{"compound": "monoclinic Au₂Ag₈Zn (110)", "space_group": "C2/m, No. 12", "system": "7.8 Å thick film", "method": "HSE", "vacuum work function [eV]": 4.09}
{"compound": "Sr₂YCu₃O₆", "system": "film, in (101) orientation,, approximately 11 Å thick, indexed in the ordered unit cell, with Ag on the outermost Cu sites", "method": "HSE12", "remark": "doubtful: this k-mesh is coarse for a metal", "vacuum work function [eV]": 4.03}
{"compound": "rhombohedral HfTiNi₂ (11-20)", "space_group": "R-3m, No. 166", "system": "8.3 Å thick film", "method": "r²SCAN", "vacuum work function [eV]": 3.92}
{"compound": "Y3Pt2AgIn3", "space_group": "P-62m", "system": "(10-10) surface, 6.7 Å film", "method": "LDA", "vacuum work function [eV]": 3.64}